First-principles data

Formula	Symmetry	Case	Theory	Remark	Result
an O vacancy in amorphous Ga-Zn oxide (Ga:Zn = 5:1)	-	174-atom sample no. 6	HISS + transition-state theory with r2SCAN prefactors	a learned potential made the glass; not checked against measurements	log10 of the defect diffusion coefficient in cm²/s at 100 °C, with the Fermi level at the CBM and trapping at charge 0 -47.1; log10 of the defect diffusion coefficient in cm²/s at 200 °C, with the Fermi level at the CBM and trapping at charge 0 -37.0; log10 of the defect diffusion coefficient in cm²/s at 300 °C, with the Fermi level at the CBM and trapping at charge 0 -30.5; log10 of the defect diffusion coefficient in cm²/s at 400 °C, with the Fermi level at the CBM and trapping at charge 0 -25.9
bare Ru(0001) slab	-	reaction Hf(NMe2)4 → Hf(NMe2)3* + NMe2* (Hf(NMe2)4 = tetrakis(dimethylamido)hafnium) at a full inhibitor layer of HCOOH (bound by HCOOH → CHO2* + ½ H2; 7.6 per nm²), less one molecule per cell,, 1.57 nm² periodic slab, gas held at 10 Pa	transition-state theory on r2SCAN+rVV10	not checked against measurements; the inhibitors move aside, over an unknown barrier; with estimated vibrations	base-10 logarithm of the Arrhenius A factor for reaction from the adsorbed precursor state in s⁻¹ at 250 °C 8.6; base-10 logarithm of the unimolecular rate constant from the adsorbed state in s⁻¹ at 250 °C -0.2
SiF<sub>2</sub>(CH<sub>3</sub>)<sub>2</sub> adsorbed on the Mo (110) facet	-	-	rev-vdW-DF2	this method missed its lab check	adsorption energy, with more negative values meaning stronger binding -0.45 eV; formation energy with CH<sub>4</sub>(g), SiH<sub>4</sub>(g), HF(g) and H<sub>2</sub>(g) as reference species -2.78 eV
m-hafnium(IV) oxide	-	Si–Sn defect pair (Si<sub>Hf</sub>–Sn<sub>Hf</sub>), charge 0, C1 symmetry, local vibrational mode: the 3rd highest of 3	r2SCAN	may lie within the host's longitudinal optical band	fraction of the mode's kinetic energy localized on the defect's Si atom 0.28; mode kinetic energy fraction on O at 1.67 Å from the defect's Si 0.27; fractional contribution to the mode's kinetic energy from the larger contributor of 2 oxygen atoms 1.68 Å from the defect's silicon 0.18; kinetic energy distribution (KED) fraction for the more weakly contributing of 2 O atoms located 1.68 Å from the defect Si 0.06; mode kinetic energy fraction on O at 1.65 Å from the defect's Si 0.05
interstitial H at the (131) twin boundary in C54 TiSi2	-	1.37 solute atoms per nm², with a the shortest axis and c the longest	LAK + Landauer transport	the same calculation in r2SCAN missed its lab check on pure metals' clean boundaries; may not be converged	RA_doped − RA_clean 0.030 fΩ m²; specific resistance (resistance × area) 1.94 fΩ m²; average reflection probability R 54.9 %; specific Landauer conductance (per unit area) 0.2832 ×10¹⁵ S/m²
oxygen vacancy in W(110)/amorphous Al<sub>2</sub>O<sub>3</sub>/W(110) capacitor stack	-	in amorphous Al<sub>2</sub>O<sub>3</sub>, 8.4 Å from the outermost electrode layer at interface 2, site with 3 Al nearest neighbours, areal density 8.8×10¹³ cm⁻²	HSE06	one site in one model; includes a wider rearrangement of the stack; a lone defect's would differ; not checked against measurements	ΔE<sub>f</sub> at the gate-electrode Fermi level, O<sub>2</sub> molecules as reference 6.34 eV; reaction energy for O scavenging from this site by the electrode, interstitial incorporation in its interior (negative = exothermic) 7.05 eV; ΔE<sub>seg</sub> of O from this site to the nearer interface (negative = favourable) 2.26 eV
F⁻ attack on SiH<sub>2</sub>(OSiH<sub>3</sub>)–OSiH<sub>3</sub> (molecular model of hydrogen silsesquioxane) in water with cleavage of the Si–O bond	-	3 additional explicit water molecules, 1 M etchant, associative mechanism	r2SCAN-D4/SMD//B3LYP-D4	this method missed its lab check	G(reactant complex) − G(separated reactants) at 25 °C 42.3 kJ/mol; ΔG<sub>IM</sub> relative to the sum of the isolated reactants (adduct intermediate, T = 25 °C) 20.4 kJ/mol; product-complex free energy at 25 °C, referenced to the free reactants 32.8 kJ/mol
solution-phase equilibrium C<sub>3</sub>H<sub>3</sub>N<sub>2</sub>⁻ + [Zn(H<sub>2</sub>O)<sub>6</sub>]²⁺ ⇌ [Zn(C<sub>3</sub>H<sub>4</sub>N<sub>2</sub>)(OH)(H<sub>2</sub>O)<sub>3</sub>]⁺ + 2 H<sub>2</sub>O (solvent: water)	-	ligand, in any protonation state: pyrazole	ωB97M-V/SMD//B3LYP-D4 with 12 explicit outer waters plus a DLPNO-CCSD(T) correction found without them	the same calculation in ωB97M-V/SMD missed its lab check; the method's mean absolute error on like measurements is 2.3 log units	binding constant expressed as log10 K at 25 °C 9.9
aqueous conversion of [Si(C4H5O6)(OH)3] (tetrahedral, singlet, ligand bound by 1 alcohol O, protonated at alcohol O and carboxyl O ×2) to [Si(C4H4O6)(OH)2] (tetrahedral, singlet, ligand bound by 2 alcohol O, protonated at carboxyl O ×2)	-	balanced by liquid water; ligand, in any protonation state: L-tartrate	ωB97M-V/SMD//B3LYP-D4 with no outer waters	not checked against measurements	ΔG° at 25 °C 9.7 kJ/mol
clean TiN(100)	-	reaction [C5H4N]* + MoF6 → F* + [C5H4N]MoF5* at a full inhibitor layer of pyridine (bound by pyridine → C5H4N* + ½ H2; 4.5 per nm²), 1.78 nm² of surface per supercell	optB88-vdW//r2SCAN+rVV10	not checked against measurements; in the adsorbed product the ligand only bridges to the surface	reaction energy before product desorption, relative to the separated reactants -1.30 eV
amorphous SiO<sub>2</sub> with one OH group per six Si atoms (Si<sub>36</sub>O<sub>75</sub>H<sub>6</sub> model)	-	one CO2 molecule, diffusion bottleneck in a single cell, its center 0.7 Å from the closest atom of the guest-free glass, closest contact d(O–H) = 1.97 Å	r2SCAN on r2SCAN+rVV10 geometries	not checked against measurements; the glass is a bond-switching model; a lower path may be missing	E<sub>a</sub> for permeation (highest transition state on the easiest route through the glass vs. the free gas) 0.82 eV; energy barrier for diffusion along the easiest path through the glass (highest point minus lowest-energy site) 0.98 eV
second intermediate minimum on the reaction path for Si–N bond rupture by H2O with H<sub>2</sub>SO<sub>4</sub> assistance in the water-solvated SiN_x model cluster Si(OH)<sub>3</sub>-N(SiH<sub>3</sub>)<sub>2</sub>	-	3 further explicit waters, etchant at 1 mol/L, its parts already together, associative path; at this point: adduct	B3LYP-D4/C-PCM	-	internuclear distance of the scissile Si–N bond to the leaving group 2.063 Å
m-HfO<sub>2</sub>(001) on a-SiO<sub>2</sub>	-	Si atom (bonded to 1 H at 1.45 Å and 3 O at 1.62 to 1.66 Å; bonded to the added H; 1.5 Å into the amorphous SiO2 from the interface) at an O vacancy with added 2 H (charge 0; 0.3 Å into the amorphous SiO2 from the interface) in a stack	HSE06	one small model of the interface; atoms move off their sites	IAO partial charge on Si in the ground state 1.52 e
Zr-N bond breaking by aqueous HCl etchant on surface-oxidized Zr nitride (surface cluster model ZrF<sub>3</sub>-NHZr(OH)<sub>3</sub>)	-	route starting with metal binding of the new group, in 1 M pre-associated etchant with 3 extra explicit solvent waters	ωB97M-V/C-PCM//B3LYP-D4	this method missed its lab check; includes the metal's uptake of water; the metal may hold too few waters; forms with a further bridge, which can be much lower, were left out	G(reactant complex) − G(separated reactants) at 25 °C -205.2 kJ/mol; Gibbs energy of activation Δ‡G for TS1 measured from the isolated reactants (formation of the Zr-Cl bond, 25 °C) -173.0 kJ/mol; G(intermediate) − G(separated reactants) at 25 °C (bond intact, new non-aqua ligand on the metal) -251.5 kJ/mol; ΔG‡(TS2) with respect to the separated reactants for Zr–N bond scission at 25 °C -176.2 kJ/mol; product-complex free energy at 25 °C, referenced to the free reactants -277.5 kJ/mol
gas-phase reaction SiF2(OH)2 → SiF2(OH) + OH	-	-	a collision-limit estimate on ωB97M-V//PBE0-D3(BJ)	not checked against measurements	log10(k∞,max/s⁻¹) at 200 °C -45.6; log10(k∞,max/s⁻¹) at 300 °C -34.5; log10(k∞,max/s⁻¹) at 400 °C -26.6
the aqueous cleavage of the Si-N bond of Si(NH2)3-N(SiH3)2 (a cluster model of silicon nitride) by H3PO4	-	3 further explicit waters, etchant at 1 mol/L, associative path	r2SCAN-D4/SMD//B3LYP-D4	this method missed its lab check	G(reactant complex) − G(separated reactants) at 25 °C -10.1 kJ/mol; Gibbs energy of activation Δ‡G for TS1 measured from the isolated reactants (formation of the Si-O bond, 25 °C) 5.2 kJ/mol; Gibbs free energy of the first intermediate (adduct) relative to the separated reactants at 25 °C -27.3 kJ/mol; ΔG(separated reactants → TS2) at 25 °C with 2 H transfers in TS2 -23.4 kJ/mol; Gibbs free energy of the second intermediate (adduct) relative to the separated reactants at 25 °C -72.6 kJ/mol; ΔG(separated reactants → TS3) at 25 °C with 2 H transfers in TS3 -44.2 kJ/mol
amorphous InGaZnO4 of low density (5.24 g/cm³)	-	In atom (bonded to 5 O at 2.05 to 2.35 Å), defect-free, quenched sample 3	HSE06 on r2SCAN geometries	such values missed their lab check, which had only other elements; a learned potential made the glass	¹¹⁵In quadrupolar coupling constant C_Q 119 MHz
wurtzite gallium mononitride	P6<sub>3</sub>mc	B–N defect pair (B<sub>Ga</sub>–N<sub>i</sub>), charge +1, spin 1, about Cs symmetry, nucleus: Ga with 4 N at 1.96 to 2.03 Å, 3.37 Å from the atom with the most spin	PBEsol on HSE06 geometries	the isotropic part lacks core polarization	gallium-69 contact hyperfine constant -8.81 MHz; dipolar hyperfine coupling T(⁶⁹Ga) (A∥ = A<sub>iso</sub> + 2T) 1.03 MHz
Si(100)-(2×1), with one H on each dimer atom	-	inhibitor layer of butylphosphonic acid (bound by BuPO3H2 + H* → PC4H10O3* + H2), 1.18 nm² cell	optB88-vdW//r2SCAN+rVV10	r2SCAN+rVV10 missed its lab check on layers' densities and losses; this layer may not form	reaction energy per added molecule from 0 to 0.8 per nm² -1.35 eV; reaction energy per added molecule from 0.8 to 1.7 per nm² -1.84 eV; reaction energy per added molecule from 1.7 to 2.5 per nm² -1.88 eV; reaction energy per added molecule from 2.5 to 3.4 per nm² -1.82 eV; reaction energy per added molecule from 3.4 to 4.2 per nm² -2.07 eV; reaction energy per added molecule from 4.2 to 5.1 per nm² -1.25 eV
zinc monoxide	P6<sub>3</sub>mc	T2 (I3) stacking fault on (0001), periodic images 52 Å apart	HSE06 on r2SCAN geometries	-	calculated bandgap of the fault-free crystal 2.544 eV
Mo<sub>80</sub>N<sub>20</sub> as a non-crystalline solid	-	from a melt-quench simulation	PBEsol	a learned potential made the glass	DOS at the Fermi level 0.71 states/(eV atom)
gaseous WBr⁻	-	quintet, anion of: tungsten monobromide	r2SCAN-D4//ωB97X-D3(BJ)	a ground state's spin is unsure	spin-state splitting E<sub>el</sub>(septet) − E<sub>el</sub>(quintet) -0.07 eV
otherwise H-covered Ge(001)-2×1 under +1.5% in-plane strain	-	reaction Cl* + H* → HCl(g) (recombinative desorption; both atoms leave one Ge atom) with both atoms from the first of two neighbouring top atoms that aren't dimerised (GeH-Cl and GeH-H), slab model with a 2.64 nm² lateral cell	HSE06-D3(BJ)//r2SCAN+rVV10	not checked against measurements	E<sub>rxn</sub> to fully separated products 1.53 eV; reaction energy ΔE before by-product desorption, products adsorbed 1.26 eV; ΔE<sub>des</sub> of the gaseous product 0.27 eV
fault with slip vector ½ × 1/6[11-2] on (111) in a random fcc Ag<sub>0.917</sub>Sn<sub>0.083</sub> alloy	-	unsegregated	PBEsol on r2SCAN geometries	not checked against measurements	generalized stacking fault energy (GSFE) 94.4 mJ/m²